Calculated properties

crystal	symmetry	functional	net magnetic moment [μB per atom]
K3OCl	Pnma	r2SCAN+rVV10	0.0
rutile-type zirconia	P4_2/mnm	r2SCAN+rVV10	0.0